First-principles data

Sb<sub>3</sub>O<sub>2</sub>S<sub>2</sub> (C2/m) | r2SCAN+rVV10 | bulk resistivity times mean free path along the axis where the product is largest: 64.0 ×10⁻¹⁶ Ω m²